- HgTl2SnI4 (C2/m), Mg substituting for Tl, 25% Mg: r2SCAN mean distance from the doped site to its 8 nearest neighbours 3.440 Å
- Ti<sub>2</sub>Nb<sub>4</sub>N<sub>3</sub> (Cm, No. 8), antimony dopant on a niobium site (SbNb) (site 3 of 3), 1 in 12: r²SCAN+SOC (remark: doubtful: it includes the strain energy of another functional's geometry) substitution energy 3.67 eV
- HfCu<sub>2</sub> (10-11) (P6/mmm, No. 191), 11.2 Å film: optB86b-vdW density of states within about 0.2 eV of the Fermi level 0.670 states/eV per atom
- Ag<sub>3</sub>Cu (100) (P4/nmm, No. 129), 5.7 Å film: PET-OMAD-S (machine-learned potential) surface energy 1.29 J/m²